[DFT-r2SCAN] NiAl (Pm-3m), Zn dissolved, Δμi ≤ 0 and vacancy E_f ≥ 0 as the only bounds on the rich limits, no limits from other compounds (remark: this method missed its lab check; this route is in doubt): activation energy for Ni-vacancy-mediated diffusion at equilibrium under Ni-rich conditions, referenced to the most stable site = 5.78 eV, equilibrium activation energy Q for diffusion via Al vacancies in the Ni-rich limit, measured from its lowest-energy site = 3.02 eV, equilibrium activation energy Q for diffusion via Ni vacancies in the Al-rich limit, measured from its lowest-energy site = 2.81 eV, activation energy for Al-vacancy-mediated diffusion at equilibrium under Al-rich conditions, referenced to the most stable site = 4.29 eV
[RPBE on r²SCAN geometries] NiSi (Pnma), Y dissolved, Δμi ≤ 0 and vacancy E_f ≥ 0 as the only bounds on the rich limits, no limits from other compounds (remark: the same calculation in r2SCAN missed its lab check; this route is in doubt): activation energy for Ni-vacancy-mediated diffusion at equilibrium under Ni-rich conditions, referenced to the most stable site = 5.43 eV, equilibrium activation energy Q for diffusion via Ni vacancies in the Si-rich limit, measured from its lowest-energy site = 2.65 eV